At the r2SCAN level, Ca2GaSn in #38 (remark: metallic, and in good metals electrons carry most of the heat) shows an electronic thermal conductivity LσT at 300 K (Wiedemann–Franz) of 19 W/(m K), a bulk-to-shear modulus ratio of 1.34, a longitudinal wave velocity of 4.63 km/s, a transverse wave speed c_T of 2.83 km/s, an average acoustic velocity of 3.13 km/s, a Debye temperature (Θ_D) of 305 K and a κ_min of 0.62 W/(m K).
At the r2SCAN level, rock salt YSe (remark: metallic, and in good metals electrons carry most of the heat) shows an electronic thermal conductivity LσT at 300 K (Wiedemann–Franz) of 19 W/(m K), a bulk-to-shear modulus ratio of 2.41, a longitudinal wave velocity of 4.75 km/s, a transverse wave speed c_T of 2.45 km/s, an average acoustic velocity of 2.75 km/s, a Debye temperature (Θ_D) of 284 K and a κ_min of 0.65 W/(m K).